DFT results

r2SCAN predicts that Cu14 Ni2 Te15 in Pm has a G of 7 GPa and a modulus of elasticity in tension of 18 GPa.
r2SCAN predicts that Ge2 O6 Si1 in Ibam has a theoretical density of 3.30 g cm⁻³, a formation energy with respect to competing phases of 76 meV/atom and an E_coh of 5.42 eV atom⁻¹.